Calculated properties

With r2SCAN+rVV10, we obtain for Ag3TeI (R3, rhombohedral) a Vzz at the Ag nucleus of -8.28 ×10²¹ V/m², an asymmetry parameter of the electric field gradient at Ag of 0.39, a Vzz at the Te nucleus of 15.6 ×10²¹ V/m², an asymmetry parameter of the electric field gradient at Te of 0.00, a Vzz at the I nucleus of 0.36 ×10²¹ V/m² and an asymmetry parameter of the electric field gradient at I of 0.00.

With r2SCAN+U, we obtain for chromium vanadium molybdenum oxide (CrV2MoO6) (R3, rhombohedral) a nearest-neighbour bond length d(V–O) of 1.97 Å, a nearest-neighbour bond length d(Cr–O) of 1.98 Å and a nearest-neighbour bond length d(Mo–O) of 2.09 Å.

With r2SCAN meta-GGA, we obtain for bismuth scandium molybdenum oxide (Bi3ScMo2O12) (C2/c, monoclinic) a hull distance of 0.0 meV/atom, an energy of cohesion of 5.22 eV atom⁻¹, a mass density of 6.89 g/cc and an E_form (SOC) of -2.011 eV atom⁻¹.

With r2SCAN+rVV10, we obtain for cesium rubidium iodide (CsRb2I3) (P-3m1, trigonal) a mean net atomic charge of Cs from Bader analysis of 0.81 e, a mean net atomic charge of Rb from Bader analysis of 0.83 e and a mean net atomic charge of I from Bader analysis of -0.82 e.